First-principles data

crystal	space group	case	functional	remark	result
Sc$_3$Nb$_2$InB$_8$Sb	#156	-	r²SCAN	-	Wulff-averaged surface energy 0.65 J/m2; Wulff area fraction of the main facet family 80 %; equilibrium morphology flatness 7.41; particle elongation (Gibbs–Wulff construction) 1; degree of sphericity of the equilibrium crystal habit 0.51; 5 nm particle formation energy -0.680 eV/atom
KNbO$_2$	#194	-	r²SCAN	-	Wulff-averaged surface energy 0.82 J/m2; Wulff area fraction of the main facet family 48 %; equilibrium morphology flatness 1.96; particle elongation (Gibbs–Wulff construction) 1; 5 nm particle formation energy -2.232 eV/atom
Ta7Se2S	Cm	-	r2SCAN+rVV10	-	Wulff-averaged surface energy 0.69 J/m2; Wulff area fraction of the main facet family 74 %; equilibrium morphology flatness 5.3; particle elongation (Gibbs–Wulff construction) 1.22; degree of sphericity of the equilibrium crystal habit 0.57; 5 nm particle formation energy -0.337 eV/atom
Cs$_3$Ga$_{13}$As$_{10}$	#148	-	r2SCAN+rVV10	-	Wulff-averaged surface energy 0.68 J/m2; Wulff area fraction of the main facet family 20 %; equilibrium morphology flatness 1.07; 5 nm particle formation energy -0.291 eV/atom
CsHf$_6$Te$_2$Se$_2$	#99	-	r2SCAN+rVV10	-	Wulff-averaged surface energy 0.61 J/m2; Wulff area fraction of the main facet family 57 %; equilibrium morphology flatness 3.06; particle elongation (Gibbs–Wulff construction) 1; degree of sphericity of the equilibrium crystal habit 0.74; 5 nm particle formation energy -0.735 eV/atom
anatase HfO2	I41/amd	-	r²SCAN	-	Wulff-averaged surface energy 1.14 J/m2; Wulff area fraction of the main facet family 82 %; equilibrium morphology flatness 1; particle elongation (Gibbs–Wulff construction) 1.26; degree of sphericity of the equilibrium crystal habit 0.88; 5 nm particle formation energy -3.632 eV/atom
La3Sb5O12	I-43m	-	r²SCAN	-	Wulff-averaged surface energy 0.67 J/m2; equilibrium morphology flatness 1; particle elongation (Gibbs–Wulff construction) 1; 5 nm particle formation energy -2.271 eV/atom
Sc2S3	P-1	-	r²SCAN	with most of the surface rearranged	Wulff-averaged surface energy 0.27 J/m2; Wulff area fraction of the main facet family 67 %; equilibrium morphology flatness 3.64; particle elongation (Gibbs–Wulff construction) 1.43; degree of sphericity of the equilibrium crystal habit 0.62; 5 nm particle formation energy -2.097 eV/atom
Sr3V2O8	R-3	-	r²SCAN	-	Wulff-averaged surface energy 0.74 J/m2; Wulff area fraction of the main facet family 41 %; equilibrium morphology flatness 1.06; particle elongation (Gibbs–Wulff construction) 1; degree of sphericity of the equilibrium crystal habit 0.95; 5 nm particle formation energy -3.044 eV/atom
La$_3$Y$_3$O$_8$(NO$_3$)$_2$	#2	-	r²SCAN	-	Wulff-averaged surface energy 0.33 J/m2; Wulff area fraction of the main facet family 38 %; equilibrium morphology flatness 1.26; particle elongation (Gibbs–Wulff construction) 1.85; degree of sphericity of the equilibrium crystal habit 0.78; 5 nm particle formation energy -2.602 eV/atom
HfTaBi	#129	-	r²SCAN	-	Wulff-averaged surface energy 0.27 J/m2; Wulff area fraction of the main facet family 82 %; equilibrium morphology flatness 8.57; particle elongation (Gibbs–Wulff construction) 1; degree of sphericity of the equilibrium crystal habit 0.48
Ti19Ge4N16	R-3m	-	PBEsol	-	Wulff-averaged surface energy 1.71 J/m2; Wulff area fraction of the main facet family 43 %; equilibrium morphology flatness 1.98; particle elongation (Gibbs–Wulff construction) 1; degree of sphericity of the equilibrium crystal habit 0.85; 5 nm particle formation energy -1.527 eV/atom
Ti$_2$InN MAX phase	-	-	r²SCAN	-	Wulff-averaged surface energy 1.64 J/m2; Wulff area fraction of the main facet family 43 %; equilibrium morphology flatness 1; particle elongation (Gibbs–Wulff construction) 1.26; degree of sphericity of the equilibrium crystal habit 0.92; 5 nm particle formation energy -1.020 eV/atom
CuAu-ordered CuInTe2	P-4m2	face: (0 0 1)	r2SCAN+rVV10	-	Wulff-averaged surface energy 0.48 J/m2; equilibrium morphology flatness 1.36; particle elongation (Gibbs–Wulff construction) 1; degree of sphericity of the equilibrium crystal habit 0.91; 5 nm particle formation energy -0.212 eV/atom; contribution of {001} to the surface area of the equilibrium crystal shape (ECS) 15 %
BaRuO3	P63/mmc	-	r²SCAN	-	Wulff-averaged surface energy 0.71 J/m2; Wulff area fraction of the main facet family 70 %; equilibrium morphology flatness 1; particle elongation (Gibbs–Wulff construction) 2.35; degree of sphericity of the equilibrium crystal habit 0.85; 5 nm particle formation energy -1.925 eV/atom
LiBa2GaO4	P3221	-	r²SCAN	-	Wulff-averaged surface energy 0.67 J/m2; Wulff area fraction of the main facet family 50 %; equilibrium morphology flatness 1; particle elongation (Gibbs–Wulff construction) 1.13; degree of sphericity of the equilibrium crystal habit 0.87; 5 nm particle formation energy -2.468 eV/atom
Ti$_5$Fe$_4$In$_2$	#65	-	r²SCAN	-	Wulff-averaged surface energy 1.26 J/m2; Wulff area fraction of the main facet family 51 %; equilibrium morphology flatness 2.16; particle elongation (Gibbs–Wulff construction) 1.05; degree of sphericity of the equilibrium crystal habit 0.82; 5 nm particle formation energy -0.002 eV/atom
Li$_{11}$Ga$_4$C$_{24}$	#164	-	r²SCAN	-	Wulff-averaged surface energy 0.36 J/m2; Wulff area fraction of the main facet family 88 %; equilibrium morphology flatness 12.45; particle elongation (Gibbs–Wulff construction) 1; degree of sphericity of the equilibrium crystal habit 0.39
CsFeTi2O6	Immm	-	r2SCAN+U	-	Wulff-averaged surface energy 0.55 J/m2; Wulff area fraction of the main facet family 43 %; equilibrium morphology flatness 2.08; particle elongation (Gibbs–Wulff construction) 1.39; degree of sphericity of the equilibrium crystal habit 0.80; 5 nm particle formation energy -2.657 eV/atom
silver tantalate (AgTaO$_3$)	#148	-	r²SCAN	-	Wulff-averaged surface energy 0.61 J/m2; Wulff area fraction of the main facet family 30 %; equilibrium morphology flatness 1.85; particle elongation (Gibbs–Wulff construction) 1; degree of sphericity of the equilibrium crystal habit 0.89; 5 nm particle formation energy -2.139 eV/atom
NaTa$_4$Ni$_{20}$Cu$_4$Te$_4$	#123	-	r2SCAN+rVV10	-	Wulff-averaged surface energy 0.67 J/m2; Wulff area fraction of the main facet family 76 %; equilibrium morphology flatness 5.81; particle elongation (Gibbs–Wulff construction) 1; degree of sphericity of the equilibrium crystal habit 0.57; 5 nm particle formation energy -0.116 eV/atom
indium sulfide (In$_2$S$_3$)	#206	-	r2SCAN+rVV10	-	Wulff-averaged surface energy 0.46 J/m2; equilibrium morphology flatness 1; particle elongation (Gibbs–Wulff construction) 1; 5 nm particle formation energy -0.632 eV/atom
GeO2	Pbcn	-	r²SCAN	-	Wulff-averaged surface energy 1.40 J/m2; Wulff area fraction of the main facet family 25 %; equilibrium morphology flatness 1.02; particle elongation (Gibbs–Wulff construction) 1.24; degree of sphericity of the equilibrium crystal habit 0.94; 5 nm particle formation energy -1.689 eV/atom
D022 VAl3	I4/mmm	-	r²SCAN	-	Wulff-averaged surface energy 1.80 J/m2; equilibrium morphology flatness 1; particle elongation (Gibbs–Wulff construction) 1.08; degree of sphericity of the equilibrium crystal habit 0.91; 5 nm particle formation energy -0.123 eV/atom
wolframite-type nickel molybdate	-	-	r2SCAN+U	-	Wulff-averaged surface energy 0.81 J/m2; Wulff area fraction of the main facet family 26 %; equilibrium morphology flatness 1.17; particle elongation (Gibbs–Wulff construction) 1.19; degree of sphericity of the equilibrium crystal habit 0.92; 5 nm particle formation energy -1.673 eV/atom
MgIn4Te4	R-3m	-	r2SCAN+rVV10	-	Wulff-averaged surface energy 0.29 J/m2; Wulff area fraction of the main facet family 51 %; equilibrium morphology flatness 2.33; particle elongation (Gibbs–Wulff construction) 1; degree of sphericity of the equilibrium crystal habit 0.80; 5 nm particle formation energy -0.382 eV/atom
NaHgZn2InTe5	P212121, orthorhombic	-	r2SCAN+rVV10	-	Wulff-averaged surface energy 0.38 J/m2; Wulff area fraction of the main facet family 18 %; equilibrium morphology flatness 1.19; particle elongation (Gibbs–Wulff construction) 1.01; degree of sphericity of the equilibrium crystal habit 0.95; 5 nm particle formation energy -0.414 eV/atom
Bi$_6$CuZr$_6$S$_{19}$Cl$_5$	#11	-	r2SCAN+rVV10	with most of the surface rearranged	Wulff-averaged surface energy 0.31 J/m2; Wulff area fraction of the main facet family 32 %; equilibrium morphology flatness 1.16; particle elongation (Gibbs–Wulff construction) 2.53; degree of sphericity of the equilibrium crystal habit 0.80; 5 nm particle formation energy -1.136 eV/atom
Na$_2$Sc$_{24}$Sb$_6$N$_{21}$	#162	face: (2 -1 7)	r²SCAN	-	Wulff-averaged surface energy 0.73 J/m2; Wulff area fraction of the main facet family 51 %; equilibrium morphology flatness 2.63; particle elongation (Gibbs–Wulff construction) 1; degree of sphericity of the equilibrium crystal habit 0.73; 5 nm particle formation energy -1.732 eV/atom
Y23Ir20	P-3m1	-	r²SCAN	-	Wulff-averaged surface energy 1.12 J/m2; Wulff area fraction of the main facet family 50 %; equilibrium morphology flatness 1.84; degree of sphericity of the equilibrium crystal habit 0.83; 5 nm particle formation energy -0.630 eV/atom
HgCdZn2Ti9N8	P3m1	-	r²SCAN	-	Wulff-averaged surface energy 0.86 J/m2; Wulff area fraction of the main facet family 69 %; equilibrium morphology flatness 4.21; particle elongation (Gibbs–Wulff construction) 1; degree of sphericity of the equilibrium crystal habit 0.64; 5 nm particle formation energy -1.391 eV/atom
trivanadium heptoxide (V$_3$O$_7$)	#59	-	r²SCAN	-	Wulff-averaged surface energy 0.30 J/m2; Wulff area fraction of the main facet family 59 %; particle elongation (Gibbs–Wulff construction) 1.09; degree of sphericity of the equilibrium crystal habit 0.69; 5 nm particle formation energy -2.450 eV/atom